DFT results

We ran PBEsol on Si<sub>3</sub>As<sub>4</sub> (P31c) and found that its lowest optical-branch frequency at the BZ center (negative for an imaginary mode) is 52.60 cm-1.

We ran PBE on rock-salt AgCl (Fm-3m) (+1% biaxial strain in the (001) plane) and found that its lowest optical-branch frequency at the BZ center (negative for an imaginary mode) is 79.48 cm-1, its one-third of the trace of the high-frequency dielectric tensor is 4.924, its directionally averaged long-wavelength refractive index is 2.219 and its linear birefringence (e-ray index minus o-ray index) is 0.039. As measured, unstrained AgCl (Fm-3m) has an electronic permittivity of 3.9. As measured, unstrained AgCl (halite structure, Fm-3m) has a refractive index of 2.06 (at 589 nm).

We ran PBE+D3(BJ) on AgO4I (I-42m) (+1% biaxial strain in the (001) plane) and found that its lowest optical-branch frequency at the BZ center (negative for an imaginary mode) is 77.92 cm-1.

We ran PET-OMat-S (machine-learned potential) on NbGe<sub>3</sub> (Pm-3n) and found that its lowest optical-branch frequency at the BZ center (negative for an imaginary mode) is 65.15 cm-1.

We ran MACE-MPA-0 (machine-learned potential) on InGaB<sub>2</sub>N<sub>4</sub> (Pm) and found that its lowest optical-branch frequency at the BZ center (negative for an imaginary mode) is 68.49 cm-1.

When Si<sub>2</sub>SnGeO<sub>8</sub> (Cmm2) is calculated with MACE-MPA-0 (machine-learned potential), the lowest optical-branch frequency at the BZ center (negative for an imaginary mode) is 177.2 cm-1.

We ran PET-OMAD-S (machine-learned potential) on SiGe (P3m1) (under biaxial strain of +1.2% in the (0001) plane) and found that its lowest optical-branch frequency at the BZ center (negative for an imaginary mode) is 61.65 cm-1.

When Ba<sub>2</sub>TiSnO<sub>6</sub> (Fm-3m) (at 2 GPa) is calculated with PBEsol, the lowest optical-branch frequency at the BZ center (negative for an imaginary mode) is 125.9 cm-1.

When FeSi-type RuSi (P213) (-1.5% biaxial strain in the (001) plane) is calculated with r²SCAN, the lowest optical-branch frequency at the BZ center (negative for an imaginary mode) is 167.5 cm-1.

When a sheet of antimony telluride is calculated with BLYP, the lowest optical-branch frequency at the BZ center (negative for an imaginary mode) is 37.31 cm-1.

When MoCrS<sub>4</sub> (P-6m2) (under biaxial strain of +1.2% in the (0001) plane) is calculated with SevenNet-0+D3(BJ) (machine-learned potential), the lowest optical-branch frequency at the BZ center (negative for an imaginary mode) is 35.14 cm-1.

We ran SevenNet-0 (machine-learned potential) on LaYGa2O6 (P-3m1) and found that its lowest optical-branch frequency at the BZ center (negative for an imaginary mode) is 88.68 cm-1.

When MgCdF<sub>4</sub> (Cmmm) is calculated with LDA, the lowest optical-branch frequency at the BZ center (negative for an imaginary mode) is -39.45 cm-1.

We ran LDA on a sheet of tin selenide and found that its lowest optical-branch frequency at the BZ center (negative for an imaginary mode) is 38.32 cm-1.

We ran PBEsol on LaLuF<sub>6</sub> (P2/m) and found that its lowest optical-branch frequency at the BZ center (negative for an imaginary mode) is -59.77 cm-1, its one-third of the trace of the high-frequency dielectric tensor is 2.487 and its directionally averaged long-wavelength refractive index is 1.577.

When B3AlN4 (P3m1) is calculated with PBEsol, the lowest optical-branch frequency at the BZ center (negative for an imaginary mode) is 196.8 cm-1, the one-third of the trace of the high-frequency dielectric tensor is 4.895, the directionally averaged long-wavelength refractive index is 2.212 and the linear birefringence (e-ray index minus o-ray index) is 0.050.

We ran PBE on CdZnSeTe (R3m) (under biaxial strain of -0.8% in the (0001) plane) and found that its lowest optical-branch frequency at the BZ center (negative for an imaginary mode) is 38.96 cm-1.

When ScFeO<sub>3</sub> (R3c) is calculated with PET-OMat-S (machine-learned potential), the lowest optical-branch frequency at the BZ center (negative for an imaginary mode) is 178.9 cm-1.

We ran MEAM (force field) on TiCo (Pm-3m) (under biaxial strain of -1.5% in the (001) plane) and found that its lowest optical-branch frequency at the BZ center (negative for an imaginary mode) is 305.5 cm-1.

When MoNbS<sub>4</sub> (P-6m2) (under biaxial strain of +2.4% in the (0001) plane) is calculated with rev-vdW-DF2, the lowest optical-branch frequency at the BZ center (negative for an imaginary mode) is 13.93 cm-1.

When PbCaTiZrO<sub>6</sub> (F-43m) is calculated with MACE-MPA-0 (machine-learned potential), the lowest optical-branch frequency at the BZ center (negative for an imaginary mode) is -190.9 cm-1.

We ran GFN1-xTB (tight binding) on Ge<sub>3</sub>C (P3m1) and found that its lowest optical-branch frequency at the BZ center (negative for an imaginary mode) is 59.08 cm-1.

We ran PBE on a sheet of tin monoxide (uniaxial strain of +4.8% parallel to the shortest primitive vector, no Poisson relaxation) and found that its lowest optical-branch frequency at the BZ center (negative for an imaginary mode) is 94.61 cm-1.

We ran LDA on NiZnSn<sub>2</sub> (P-3m1) (at 5 GPa) and found that its lowest optical-branch frequency at the BZ center (negative for an imaginary mode) is 136.5 cm-1.

We ran SevenNet-l3i5 (machine-learned potential) on InTlBi<sub>2</sub> (P3m1) and found that its lowest optical-branch frequency at the BZ center (negative for an imaginary mode) is 16.97 cm-1.

We ran PBEsol on CuCd (Pm-3m) (under biaxial strain of +0.5% in the (001) plane) and found that its lowest optical-branch frequency at the BZ center (negative for an imaginary mode) is 165.6 cm-1.

We ran PBEsol on MgAl2 (I4/mmm) (at 4 GPa) and found that its lowest optical-branch frequency at the BZ center (negative for an imaginary mode) is 166.3 cm-1.

We ran SevenNet-0 (machine-learned potential) on LuZnTlC<sub>2</sub> (P-4m2) and found that its lowest optical-branch frequency at the BZ center (negative for an imaginary mode) is 33.52 cm-1.

We ran PET-OMAD-S+D3(BJ) (machine-learned potential) on vacancy-ordered double perovskite cesium hexachlorostannate (Fm-3m) (under biaxial strain of +2% in the (001) plane) and found that its lowest optical-branch frequency at the BZ center (negative for an imaginary mode) is 48.27 cm-1.

We ran PBE+D3(BJ) on HgZnBiI (P3m1) and found that its lowest optical-branch frequency at the BZ center (negative for an imaginary mode) is 32.99 cm-1.

We ran PET-OMat-S (machine-learned potential) on Fe<sub>6</sub>NiPt (P4/mmm) (remark: doubtful: it relaxed to a cell whose proportions differ from the given one's by over 8%) and found that its lowest optical-branch frequency at the BZ center (negative for an imaginary mode) is 112.9 cm-1.

When SnZrO<sub>3</sub> (R3m) (+1% biaxial strain in (0001), no Poisson relaxation) is calculated with r²SCAN, the lowest optical-branch frequency at the BZ center (negative for an imaginary mode) is 147.9 cm-1, the one-third of the trace of the high-frequency dielectric tensor is 5.298, the directionally averaged long-wavelength refractive index is 2.302 and the linear birefringence (e-ray index minus o-ray index) is -0.114.